Compound, Space group, Method, Result
hafnium palladium aluminum antimonide (Hf2Pd2AlSb), "I-42d, #122", r²SCAN, hole mass (in the ab plane) 0.87 m_e; hole mass (along c) 0.97 m_e
potassium platinum bromide (K2PtBr6), "C2/m, #12", r2SCAN+rVV10, hole mass (at 12° from the normal to the bc plane) 1.8 m_e; hole mass (along b) 2.0 m_e; hole mass (at 12° from c) 2.2 m_e
yttrium cobalt iron oxide (YCoFeO5), "P2_1/c, #14", r2SCAN+U, hole mass (at 9° from the normal to the ab plane) 0.82 m_e; hole mass (at 9° from a) 1.2 m_e; hole mass (along b) 10 m_e
SnAg2SrSe2S2, "C2, #5", r2SCAN+rVV10, hole mass (at 6° from c) 0.29 m_e; hole mass (along b) 0.32 m_e; hole mass (at 6° from the normal to the bc plane) 0.96 m_e